First-principles data

[r2SCAN+rVV10] Ti-doped layered hexagonal ZnO with charge-compensating cation vacancies (Ti on 4.17%, vacancies on 4.17% of cation sites), layers held flat, stress-free, one quasi-random Zn44Ti2O48 cell (remark: not checked against measurements): a-axis lattice parameter = 3.411 Å, c-axis lattice parameter = 4.441 Å
[RPBE] 3-atom Mg cluster on TiN(111) capped by 1 ML F occupying the N sites of the following layer, lowest form found, unreacted with the surface (remark: the same calculation in r2SCAN+rVV10 missed its lab check; an idealized termination): energy gain per atom on clustering of isolated adatoms (positive if clustering is favourable) = 0.30 eV, detachment energy of one atom to an isolated adatom = 0.52 eV, energy per atom relative to the bulk metal = 1.01 eV, energy released per atom on forming the adsorbed cluster from free gas-phase atoms (positive if exothermic) = 0.33 eV
[harmonic transition-state theory on rev-vdW-DF2] Si2H6_ads + Cl_ads → SiH3SiH2_ads + HCl_ads on the Si-terminated tetragonal MoSi2(112) surface pre-covered by 4.8 chlorine atoms per square nanometre, 1.24 nm² cell (remark: this method missed its lab check on clean surfaces' barriers; the surface itself rearranges; the layer rearranges into a higher form than its reference, and a lower one may exist): log10(kf/s⁻¹) at 200 °C, per site at unit coverages = 0.6, log10(kf/s⁻¹) at 300 °C, per site at unit coverages = 2.8, log10(kf/s⁻¹) at 400 °C, per site at unit coverages = 4.3, log10 kb (s⁻¹ per site, unit coverages) at 300 °C = 6.8
[r2SCAN+rVV10] amorphous SiO2 with 4.1 OH/nm², band of the Si-O stretch of OH bonded to Hf and Si (one mode per cell) at the reacting site after the step O-H* + O-Hf(OMe)3* → (O)2Hf(OMe)2* + MeOH (earlier: Hf(OMe)4 monomer binds at O-H and loses OMe as MeOH), 1.5 nm² cell (remark: not checked against measurements; one small patch, and a learned potential made the glass; the product may have lower forms): integrated IR absorption intensity per cell, polarised along the surface normal = 37 km/mol
[r2SCAN ΔSCF] monoclinic HfO2 (P21/c), Ba on Hf's site next to interstitial H, charge -1, atom: Ba with 7 O at 2.35 to 2.62 Å and 1 H at 2.84 Å, part of the defect (remark: such values missed their lab check, which had only other elements): Ba 3d core-level binding energy shift relative to substitutional Ba on the Hf site in charge state -2 = 0.32 eV, Ba 3d BE shift due to initial-state effects, relative to the Ba-on-Hf defect at q = -2 = 0.31 eV, final-state contribution to the Ba 3d core-level shift relative to Ba on the Hf site in charge state -2 = 0.01 eV
[DFT (r2SCAN)] Al3Ni2 (P-3m1, #164), interstitial I (I_{i}) diffusion, at rest I takes a site of Al and pushes that atom out (remark: not checked against measurements; the lowest interstitial has a host atom off its site, which may take a high barrier to reach; in the undisturbed crystal it would dissolve less, bind to vacancies much more strongly and perhaps move faster; reaching this path from the most stable site may cost more): activation energy for migration along [001] neglecting zero-point energy = 1.52 eV, Em along [001] (with ZPE) = 1.51 eV
[hybrid DFT (HSE06)] AlN, complex formed by a Ti atom occupying an Al lattice site and a Ca atom occupying an Al lattice site, in its lowest form at each charge (remark: not checked against measurements): ΔE_form at ε_vol = -1.5% (hydrostatic), q = -1, EF at VBM = 348 meV, ΔE_form at ε_vol = +1.5% (hydrostatic), q = -1, EF at VBM = -343 meV, ΔE_form (-2% biaxial strain, (001) plane, q = -1, EF at VBM) = 1017 meV, ΔE_form (+2% biaxial strain, (001) plane, q = -1, EF at VBM) = -1086 meV, E_form(ε = -1%) − E_form(ε = 0), uniaxial σ ∥ [100], q = -1, EF = EV, lowest-energy orientation = 186 meV, E_form(ε = +1%) − E_form(ε = 0), uniaxial σ ∥ [100], q = -1, EF = EV, lowest-energy orientation = -198 meV
[RPBE//rev-vdW-DF2] reaction Si2H6* → 2 SiH3* on Si-terminated tetragonal WSi2(112) precovered with 12.9 O per nm², 1.24 nm² cell (remark: the surface itself rearranges; may include a further rebuilding of the surface; only an estimate, as no saddle converged; the reactant is unbound in this method, so this means little): forward barrier Ea,fwd, referenced to the adsorbed reactant = 2.98 eV
[ωB97M-V/SMD//B3LYP-D4] Si-N cleavage reaction in the SiN_x wet etch by aqueous H3PO4 (model cluster Si(NH2)2F-NHSiH3), 6 further explicit waters, etchant at 1 mol/L, associative path (remark: this method missed its lab check; the change with temperature is unreliable; probably overstates the barrier, as another protonated group would leave first; ωB97M-V's Si-N barriers are far below those from measured etch rates): Gibbs free energy barrier at 160 °C (largest rise from the reactants or any preceding minimum) = 39.3 kJ mol⁻¹, log10 of the per-bond transition state theory rate in s⁻¹ at 160 °C in 1 M etchant = 8.2
[r2SCAN ΔSCF on r2SCAN+rVV10 geometries] pristine tungsten (110) substrate, I atom (bonded to Si, and to W of the surface; one of 2 alike) of intact adsorbed SiH2I2, coverage 0.88 per nm² (remark: not checked against measurements; at best metastable, as a reacted form is lower): BE(I 3d5/2) + Φ(adsorbate-free surface) − BE(I 3d5/2, I bonded to Si in SiH2I2 gas) = -2.10 eV, I 3d5/2 BE shift, initial-state part (adsorbate-free surface WF added, reference: I bonded to Si in gas-phase SiH2I2) = 0.82 eV, I 3d5/2 BE shift due to final-state effects, referenced to I bound to Si in SiH2I2 vapor (WF of the adsorbate-free surface added to the BE) = -2.92 eV
[DD-RSH-CAM] zircon-type HfSiO4, interstitial Ag (remark: this charge state isn't settled): shortest Ag–O separation, defect charge -3 = 2.14 Å, shortest Ag–O separation, defect charge -4 = 2.11 Å, shortest Ag–Si separation, defect charge -5 = 2.33 Å
[harmonic transition-state theory on RPBE//rev-vdW-DF2] Al(CH3)2Cl(ads) → Al(CH3)Cl(ads) + CH3(ads) on Al3Ti(110) (Al termination, Br precoverage 8.6 nm⁻²), 1.4 nm² cell (remark: the surface itself rearranges; the layer rearranges into a lower form than its reference; the layer has a lower arrangement that the search missed; counts from the reactant's rearranged layer; the top may be too high, as its layer is in a higher form than the reactant's; may include a further rebuilding of the surface; a lower path, on which other bonds change too, may exist; only an estimate, as no saddle converged; may be too fast, as any rise to the separated fragments isn't counted; the reactant is unbound in this method, so this means little): log10 of the forward rate coefficient in s⁻¹ at 200 °C = -45.2, log10 of the forward rate coefficient in s⁻¹ at 300 °C = -35.3, log10 of the forward rate coefficient in s⁻¹ at 400 °C = -28.4
[DFT (PBEsol)] Rh (Fm-3m, #225), molybdenum as a solute on the (111) face, unreconstructed, with the B step (close-packed, with a triangular microfacet), on the vicinal (332) surface with terraces 12.3 Å wide, one Mo per 8.0 Å of step, with Mo in place of a step-edge Rh atom (remark: converged only to about 0.04 eV): ΔΦ relative to the clean surface = -0.01 eV
[LAK with a full core hole on r2SCAN geometries] amorphous In-Ga oxide (In:Ga = 2:1), O atom (neighbours Ga at 1.87 Å (which has 5 O), In at 2.17 Å (6 O), In at 2.28 Å (6 O), In at 2.41 Å (6 O)), defect-free, quenched sample 8, 1 eV broadening, energy scale calibrated to ZnO's measured peak (remark: not checked against measurements; a learned potential made the glass): O K-edge XANES peak height (absolute cross section, peak 1 of 2) = 1.58 Mb, cross section at the 2nd of 2 maxima in the O K-edge NEXAFS = 0.69 Mb
[HSE06 on r2SCAN+rVV10 geometries] HfO2:Ba (Pca2₁, 6.25% cation-site substitution, 3.12% of O sites vacant for charge balance), (111) film at 0% biaxial strain, one quasi-random Hf30Ba2O62 cell, lowest unconstrained path found for polarization reversal in 32 formula units (remark: not checked against measurements): ferroelectric switching barrier = 31.3 meV per formula unit
[HSE06 on r2SCAN geometries] amorphous In-Ga-Zn oxide (In:Ga:Zn = 4:1:1), O atom (bonded to 2 In and 1 Ga; 3.76 Å from the defect) at an O vacancy holding two H (charge 0; as two H on metals; the missing O was bonded to 3 In and 1 Zn; nearest metals In at 2.2 Å, Zn at 2.2 Å, In at 2.3 Å, In at 2.5 Å and Ga at 3.2 Å) (remark: such values missed their lab check; a learned potential made the glass): ¹⁷O quadrupolar coupling constant C_Q = 5.53 MHz